Simulation summary

When InCr3Se3 in P63/m, No. 176 is calculated with r2SCAN, the electrons per atom (filled shells, In 5s) is 1.9, the band centre from the valence band top (filled shells, In 5s) is -3.46 eV, the electrons per atom (filled shells, In 5p) is 1.0, the electrons per atom (filled shells, Cr 3d) is 4.9, the band centre from the valence band top (filled shells, Cr 3d) is -1.67 eV and the electrons per atom (filled shells, Se 4p) is 4.6.